Within HSE, Ag3In4Sn (P3m1) (remark: doubtful) is found to have a DOS near E_F (about ±0.4 eV) of 0.328 states/eV per atom. Within r2SCAN+D3(BJ), Sn substituting for Bi in Sr2HgPBi (P-1) (1 in 6) (remark: doubtful: it includes the strain energy of another functional's geometry) is found to have a ΔE_sub of 0.61 eV. the Zn2Ga2Al3(1 0 0) surface (C2/m, #12) (17.1 Å thick layer) was studied in HSE, where its DOS near E_F (about ±0.2 eV) equals 0.323 states/eV per atom. The (110) surface of Au4Ag7Sb (C2/m) (11.2 Å film) was studied in MS1, where its WF equals 4.55 eV. Within HSE, the InGa2As3(1 0 0) surface (C2, #5) (12.3 Å thick layer) is found to have a calculated E_g of 1.44 eV. Within HSE, the Cd3Zn3S4Se2(1 0 0) surface (C2, #5) (6.0 Å thick layer) is found to have an average distance from each atom to its closest neighbor of 2.366 Å, a vertical distance between the film's topmost and bottommost nuclei of 4.592 Å and a shortest interatomic distance of 2.276 Å. The (100) surface of Li2BaGeO4 (I-42m) (13.4 Å film) was studied in r²SCAN, where its electron affinity (EA) equals 2.48 eV. A neutral Sn interstitial in Sc3SnN2 (P63/mmc) (36-atom cell) was studied in r2SCAN-L, where its DOS near E_F (about ±0.4 eV) equals 0.281 states/eV per atom.